Computed values

We ran r2SCAN on Ge_Al in CaAu₈Al₄ (C2/m, monoclinic) (1 in 8) and found that its ΔE_sub is 1.42 eV.